DFT-PBEsol run on orthorhombic HfPdGa₂ (Pnma), (100) surface plane, 16.3 Å thick film finished: E_surf = 2.0 J m⁻²
BEEF-vdW run on monoclinic ScBiSe₃ (P2₁/m), (010) surface plane, 7.9 Å thick film (remark: doubtful: it includes the strain energy of another functional's geometry) finished: E_surf = 0.4 J m⁻²
MACE-MPA-0 (machine-learned potential) run on hexagonal Zr₂Ta₃Ir (P6₃/mmc), (101̄0) surface plane, 14.3 Å thick film finished: E_surf = 1.9 J m⁻²
SevenNet-l3i5 (machine-learned potential) run on tetragonal GeSiO₄ (P4̄2₁m), (001) surface plane, 16.7 Å thick film finished: E_surf = 2.3 J m⁻²
hybrid DFT (HSE06) run on trigonal SrCa₂Te₃ (P3̄m1), (112̄0) surface plane, 13.6 Å thick film finished: E_surf = 0.6 J m⁻²
hybrid DFT (HSE06) run on Fe2Pd5 (C2/c), (001) surface, 10.5 Å film (remark: doubtful: it includes the strain energy of another functional's geometry) finished: E_surf = 1.6 J m⁻²
DFT-PBEsol run on tetragonal BaCaSb (P4/nmm), (100) surface plane, 7.4 Å thick film finished: E_surf = 0.5 J m⁻²
hybrid DFT (HSE06) run on tetragonal Hf₅N₄ (I4/m), (100) surface plane, 3.5 Å thick film (remark: doubtful: it includes the strain energy of another functional's geometry) finished: E_surf = 2.2 J m⁻²
hybrid DFT (HSE06) run on α-VIr, (100) surface plane, 8.6 Å thick film (remark: doubtful: it includes the strain energy of another functional's geometry) finished: E_surf = 3.7 J m⁻²
EAM (force field) run on monoclinic CoPdNi₃ (Cm), (010) surface plane, 7.6 Å thick film finished: E_surf = 1.9 J m⁻²
DFT-PBEsol run on Ca2LaAg2Ge2 (R-3m), (11-20) surface, 9.1 Å film finished: E_surf = 1.0 J m⁻²
DFT-PBEsol run on Sr3PbTe4 (P4/mmm), (110) surface, 6.6 Å film finished: E_surf = 0.3 J m⁻²
DFT-PBEsol run on trigonal Zr₄Sb₂AsP (P3̄m1), (112̄0) surface plane, 5.7 Å thick film finished: E_surf = 1.6 J m⁻²
PET-OMat-S (machine-learned potential) run on orthorhombic In₅PAs₂Sb₂ (Imm2), (100) surface plane, 6.6 Å thick film finished: E_surf = 0.4 J m⁻²
MACE-MPA-0 (machine-learned potential) run on rhombohedral Ni₂AuSn₂Sb₂ (R3̄m), (0001) surface plane, 8.8 Å thick film finished: E_surf = 0.4 J m⁻²
EAM (force field) run on tetragonal Ta₄Co₅ (I4/mmm), (100) surface plane, 8.0 Å thick film finished: E_surf = 2.3 J m⁻²
DFT (r2SCAN) run on orthorhombic Sr₃Al₂Si₂ (Immm), (010) surface plane, 7.1 Å thick film finished: E_surf = 0.9 J m⁻²
PET-OMat-S (machine-learned potential) run on tetragonal Hf₄RhIn (P4/mmm), (110) surface plane, 6.8 Å thick film finished: E_surf = 1.6 J m⁻²
BEEF-vdW run on Ni6Zn2N (Fm-3m), (111) surface, 16.6 Å film (remark: doubtful: it includes the strain energy of another functional's geometry) finished: E_surf = 1.7 J m⁻²
HISS run on Ag2CuSbSe4 (I-42m), (100) surface, 8.6 Å film (remark: doubtful: it includes the strain energy of another functional's geometry) finished: E_surf = 0.6 J m⁻²
OFR2 run on α-TiCu₄, (100) surface plane, 11.6 Å thick film (remark: doubtful: it includes the strain energy of another functional's geometry) finished: E_surf = 2.2 J m⁻²
HISS run on orthorhombic BaCaCdAs₂ (Cmc2₁), (010) surface plane, 8.8 Å thick film (remark: doubtful: it includes the strain energy of another functional's geometry) finished: E_surf = 0.7 J m⁻²
DFT (r2SCAN) run on Mg4SnSb (P4/mmm), (101) surface, 7.8 Å film finished: E_surf = 0.4 J m⁻²
hybrid DFT (HSE06) run on Pt2Ni5Ga2 (C2/m), (110) surface, 13.5 Å film (remark: doubtful: it includes the strain energy of another functional's geometry) finished: E_surf = 2.1 J m⁻²
HSEsol run on tetragonal Ta₂AuAl (P4mm), (110) surface plane, 4.0 Å thick film (remark: doubtful: it includes the strain energy of another functional's geometry) finished: E_surf = 2.2 J m⁻²
HSEsol run on BaScAuTe3 (P21/m), (010) surface, 13.0 Å film (remark: doubtful: it includes the strain energy of another functional's geometry) finished: E_surf = 0.5 J m⁻²
hybrid DFT (HSE06) run on MoZn3 (Pm-3m), (111) surface, 4.4 Å film (remark: doubtful: it includes the strain energy of another functional's geometry) finished: E_surf = 1.8 J m⁻²
HISS run on monoclinic AgCuGeSe₃ (Cc), (010) surface plane, 12.1 Å thick film (remark: doubtful: it includes the strain energy of another functional's geometry) finished: E_surf = 0.3 J m⁻²
DFT (LDA) run on MgCoAs (Pnma), (110) surface, 10.1 Å film (remark: doubtful: it includes the strain energy of another functional's geometry) finished: E_surf = 1.8 J m⁻²
DFT-PBEsol run on rhombohedral HfNiSi (R3̄m), (101̄1) surface plane, 7.0 Å thick film finished: E_surf = 2.2 J m⁻²
LDA (VWN) run on CrB-type vanadium monoboride (Cmcm), (100) surface plane, 9.0 Å thick film (remark: doubtful: it includes the strain energy of another functional's geometry) finished: E_surf = 4.9 J m⁻²
CHGNet 0.3.0+D3(BJ) (machine-learned potential) run on monoclinic potassium tetrafluoropalladate(II) (C2/m), (110) surface plane, 15.0 Å thick film finished: E_surf = 0.4 J m⁻²